First-principles data

gas-phase dissociative ionization e⁻ + In(OEt)3 → In(OEt)2 + OEt⁺ (rearranged) + 2 e⁻; PBE0-D3(BJ)//ωB97X-D3(BJ) (remark: not checked against measurements); thermodynamic threshold energy at 0 K 9.08 eV
gas-phase electron-impact dissociative ionization GaF2 + e⁻ → F⁺ + GaF + 2e⁻; CCSD(T)//ωB97X-D3(BJ) (remark: not checked against measurements); thermodynamic threshold energy at 0 K 20.22 eV
the gas-phase dissociative ionization e⁻ + C2F5Cl → C2F5 + Cl⁺ + 2 e⁻, parent molecule: chloropentafluoroethane; CCSD(T)//ωB97X-D3(BJ); thermodynamic threshold energy at 0 K 16.52 eV
gas-phase dissociative electron attachment e⁻ + RhCp(CO)(PH3) → RhCp(PH3)⁻ + CO; r²SCAN-D4//ωB97X-D3(BJ) (remark: not checked against measurements); thermodynamic threshold energy at 0 K 1.67 eV
gas-phase dissociative electron attachment e⁻ + n-C5H12 → nBu⁻ + CH3, parent molecule: pentane; r²SCAN-D4//ωB97X-D3(BJ) (remark: not checked against measurements); thermodynamic threshold energy at 0 K 3.57 eV
the gas-phase ion-pair formation e⁻ + BBr3(PMe3) → BBr2(PMe3)⁺ + Br⁻ + e⁻; r²SCAN-D4//ωB97X-D3(BJ) (remark: not checked against measurements); thermodynamic threshold energy at 0 K 6.02 eV
gas-phase dissociative ionization e⁻ + SiH2(vinyl) → SiH(vinyl)⁺ + H + 2 e⁻; B2GP-PLYP-D3(BJ)//ωB97X-D3(BJ) (remark: not checked against measurements); thermodynamic threshold energy at 0 K 10.89 eV
the gas-phase dissociative electron attachment e⁻ + SnClBr2 → SnClBr⁻ + Br; B2GP-PLYP-D3(BJ)//ωB97X-D3(BJ) (remark: not checked against measurements); thermodynamic threshold energy at 0 K -0.29 eV
the gas-phase ion-pair formation e⁻ + SiH2F(NsBu2) → SiHF(NsBu2)⁺ + H⁻ + e⁻; ωB97M-V//ωB97X-D3(BJ) (remark: not checked against measurements); thermodynamic threshold energy at 0 K 9.29 eV
gas-phase ion-pair formation e⁻ + PPhCl2 → PPhCl⁺ + Cl⁻ + e⁻; PBE0-D3(BJ)//ωB97X-D3(BJ) (remark: not checked against measurements); thermodynamic threshold energy at 0 K 7.23 eV
the gas-phase dissociative electron attachment e⁻ + Co(SiH3) → Co⁻ + SiH3; PBE0-D3(BJ)//ωB97X-D3(BJ) (remark: not checked against measurements); thermodynamic threshold energy at 0 K 1.52 eV
gas-phase DEA reaction MoO2Cl(OH) + e⁻ → MoO2(OH)⁻ + Cl; CCSD(T)//ωB97X-D3(BJ) (remark: not checked against measurements; some of this molecule's thresholds have a large triples correction); thermodynamic threshold energy at 0 K 2.29 eV
gas-phase ion-pair formation e⁻ + SiMe3(NC4H8) → SiMe2(NC4H8)⁺ + CH3⁻ + e⁻, ligand: pyrrolidino; r²SCAN-D4//ωB97X-D3(BJ) (remark: not checked against measurements); thermodynamic threshold energy at 0 K 9.04 eV
Ni⁺ + PF3⁻ ion-pair channel in electron collisions with gas-phase Ni(PF3); CCSD(T)//ωB97X-D3(BJ) (remark: not checked against measurements; some of this molecule's thresholds have a large triples correction); thermodynamic threshold energy at 0 K 9.82 eV
the gas-phase dissociative electron attachment e⁻ + SiMe2(OEt)2 → SiMe(OEt)2 + CH3⁻; PBE0-D3(BJ)//ωB97X-D3(BJ) (remark: not checked against measurements); thermodynamic threshold energy at 0 K 3.97 eV
gas-phase DEA reaction HfCl3 + e⁻ → HfCl2⁻ + Cl; r²SCAN-D4//ωB97X-D3(BJ) (remark: not checked against measurements); thermodynamic threshold energy at 0 K 4.18 eV